Calculated properties

Fe3Ni(100) surface (No. 71), t_film = 8.6 Å / PET-OMat-S (machine-learned potential) / surface energy per unit area 2.45 J m-2
MnAl3(100) surface (No. 136), t_film = 6.2 Å / PBEsol+DMFT / max. long-lived d moment (PM state) 3.650 Bohr magnetons / instantaneous d-shell moment (maximum over sites) 3.758 Bohr magnetons
La8Bi3Te4Se (R-3m), Mo substituting for Bi, 1 in 6 / r²SCAN / substitutional energy 4.03 eV
Pd2Se3 (No. 167), neutral Pd vacancy, 30 atoms/cell / PBEsol / mean radial displacement of the defect's first coordination shell (positive outward) -0.132 Å / maximum change in position of a host atom 0.302 Å